Calculated properties

Nb2FeRuAs2 (Pm, No. 6) was studied in DFT (r2SCAN), where its Nb 4d orbital occupancy per atom equals 4.1, its VBM-referenced center of mass of the occupied Nb 4d partial DOS equals -2.52 eV, its Fe 3d orbital occupancy per atom equals 7.1, its VBM-referenced center of mass of the occupied Fe 3d partial DOS equals -1.61 eV, its Ru 4d orbital occupancy per atom equals 7.4 and its VBM-referenced center of mass of the occupied Ru 4d partial DOS equals -2.70 eV. Within DFT (r2SCAN), Be3WN4 (Pmn21) is found to have a W 5d orbital occupancy per atom of 3.4, a VBM-referenced center of mass of the occupied W 5d partial DOS of -3.56 eV, a N 2p orbital occupancy per atom of 4.1 and a VBM-referenced center of mass of the occupied N 2p partial DOS of -2.35 eV. LiGeTaO5 (C2/c, No. 15) was studied in DFT (r2SCAN), where its modulus of the germanium nuclear quadrupole coupling e²Qq/h equals 13.1 MHz, its maximum germanium nuclear quadrupole resonance (NQR) frequency equals 2.12 MHz, its V_zz at the Ta nucleus equals -14.0 ×10²¹ V/m², its tantalum electric field gradient (EFG) asymmetry parameter equals 0.37, its modulus of the tantalum nuclear quadrupole coupling e²Qq/h equals 1072 MHz and its maximum tantalum nuclear quadrupole resonance (NQR) frequency equals 226 MHz. Na2YCuF8 (P-1, No. 2) was studied in DFT (r2SCAN), where its NN Cu–F separation equals 1.75 angstrom, its NN Y–F separation equals 2.14 angstrom and its NN Na–F separation equals 2.26 angstrom. Within DFT (r2SCAN), BaMg2Zn3 (Cmcm, No. 63) is found to have an average Bader volume of Ba of 30.3 Å^3, an average Bader volume of Mg of 8.3 Å^3 and an average Bader volume of Zn of 31.8 Å^3. Within DFT (r2SCAN), BiCuS3 (Pnma, No. 62) is found to have a ratio of bulk modulus to shear modulus of 1.98, a longitudinal elastic wave velocity (v_l) of 3.62 km/s, a shear wave velocity of 1.99 km/s, a Debye sound velocity v_D of 2.22 km/s, a T_Debye of 233 K and a minimum lattice thermal conductivity of 0.53 W/mK. Within DFT (r2SCAN), Sc3CoAl (C2/m) is found to have a magnetic moment of 0.00 μB per atom. Rb2Cu2AuBr6 (C2/m) was studied in r2SCAN+rVV10, where its Br 4p orbital occupancy per atom equals 5.5 and its band center ε_4p − E_F of occupied Br states equals -3.24 eV. Within DFT (r2SCAN), the 99Ru Mössbauer spectrum of Sc2ZrRu5Si2 (P4/mbm) is found to have a mean isomer shift δ with respect to metallic ruthenium of -0.27 mm/s. K4Ce3PaS8 (R-3m) was studied in r2SCAN+rVV10, where its atomic volume equals 27.5 Å³/atom. Within r2SCAN+rVV10, K3TeCl (P21/m) is found to have a formation energy from the elements of -1.58 eV/atom. TlYMnSe3 (Cmcm) was studied in r2SCAN+rVV10, where its magnetic moment equals 0.00 μB per atom. Within DFT (r2SCAN), KAgHfS3 (P21/m, No. 11) is found to have a stiffness coefficient c44 of 28.1 GPa, a stiffness coefficient c55 of 22.3 GPa, a stiffness coefficient c66 of 23.1 GPa, a stiffness coefficient c15 of -2.5 GPa, a stiffness coefficient c25 of 4.6 GPa and a stiffness coefficient c35 of 19.4 GPa. BaLa4Cr4TiO15 (C2/c, No. 15) was studied in r2SCAN+U shifted to the HSE06 gap, where its static refractive index n(0) equals 2.23, its ε_inf equals 4.96, its index of refraction at 589 nm equals 2.29, its optical birefringence (λ → ∞) equals 0.029, its birefringence Δn at 589 nm equals 0.034 and its V_d equals 25. Within r2SCAN+rVV10, Cs3Nd2ErSe6 (C2/m, No. 12) (remark: 4f levels left out) is found to have a theoretical band gap of 2.08 eV. La2Ag3Au4 (Fmmm, No. 69) was studied in DFT (r2SCAN), where its La 5d orbital occupancy per atom equals 2.3, its band center ε_5d − E_F of occupied La states equals -2.82 eV, its La 4f orbital occupancy per atom equals 0.2, its band center ε_4f − E_F of occupied La states equals -2.83 eV, its Ag 4d orbital occupancy per atom equals 9.8 and its band center ε_4d − E_F of occupied Ag states equals -4.98 eV. Li4CrGeO6 (C2, No. 5) was studied in r2SCAN+U, where its theoretical minimum direct band gap equals 0.85 eV. SrCo(SeO4)2 (R-3, No. 148) was studied in r2SCAN+U shifted to the HSE06 gap, where its refractive index at 589 nm (E ⊥ c) equals 1.88 and its RI at 589 nm (along c) equals 1.82. Within DFT (r2SCAN), Ga10Si2O19 (Cmc21, No. 36) is found to have an average Bader volume of Ga of 8.1 Å^3, an average Bader volume of Si of 2.9 Å^3 and an average Bader volume of O of 14.2 Å^3. Within DFT (r2SCAN), SrRhZn2 (R-3m, No. 166) is found to have a NN Rh–Zn separation of 2.53 angstrom and a NN Sr–Zn separation of 3.19 angstrom. NbRuRhPt (Pmmm, No. 47) was studied in DFT (r2SCAN), where its average interband dielectric loss factor ε″ over the 800–2500 nm band equals 36. SrCu2Al5 (Immm, No. 71) was studied in DFT (r2SCAN), where its ε_1 at 633 nm equals 8.4 and its ε″(633 nm) equals 32. Within DFT (r2SCAN), Mn3Fe (Immm, No. 71) is found to have an incompressibility of 91 GPa. Cu6TaO8 (F222) was studied in r2SCAN+U, where its theoretical energy gap including spin-orbit interaction equals 0.00 eV. ScMgZr2N (P4/mmm) was studied in DFT (r2SCAN), where its ⟨q_Bader⟩(Sc) equals 1.26 e, its ⟨q_Bader⟩(Mg) equals 1.34 e, its ⟨q_Bader⟩(Zr) equals -0.21 e and its ⟨q_Bader⟩(N) equals -2.17 e. NbI5Br (Cm, No. 8) was studied in r2SCAN+rVV10, where its average Bader volume of Nb equals 14.5 Å^3, its average Bader volume of I equals 47.4 Å^3 and its average Bader volume of Br equals 37.8 Å^3. TiTa(PO4)3 (R3c, No. 161) was studied in DFT (r2SCAN), where its ratio of bulk modulus to shear modulus equals 2.14, its longitudinal elastic wave velocity (v_l) equals 6.75 km/s, its shear wave velocity equals 3.62 km/s, its Debye sound velocity v_D equals 4.05 km/s, its T_Debye equals 501 K and its minimum lattice thermal conductivity equals 1.3 W/mK. X1-Er2SiO5 was studied in DFT (r2SCAN), where its stiffness coefficient c44 equals 67.6 GPa, its stiffness coefficient c55 equals 45.3 GPa, its stiffness coefficient c66 equals 64.8 GPa, its stiffness coefficient c15 equals -20.5 GPa, its stiffness coefficient c25 equals 3.1 GPa and its stiffness coefficient c35 equals -26.4 GPa. K2Am2Ti3O10 (Fmm2, No. 42) was studied in DFT (r2SCAN), where its magnetic moment at the Am site equals 5.60 μ_B. CaRh2GeSi (I4mm, No. 107) was studied in DFT (r2SCAN), where its average Bader volume of Ca equals 13.1 Å^3, its average Bader volume of Rh equals 19.9 Å^3, its average Bader volume of Ge equals 18.5 Å^3 and its average Bader volume of Si equals 14.7 Å^3. Within r2SCAN+rVV10 shifted to the HSE06 gap, LaHICl (P63mc, No. 186) is found to have a static refractive index n(0) of 2.09, an ε_inf of 4.35, an index of refraction at 589 nm of 2.15, an optical birefringence (λ → ∞) of 0.070, a birefringence Δn at 589 nm of 0.082 and a V_d of 22. Within r2SCAN+U, CuSO4·3H2O (Cc) is found to have an E_hull of 0.0 meV per atom and a ρ of 2.69 g/cm^3. When it is measured, the density is 2.68 g/cm³ (bonattite).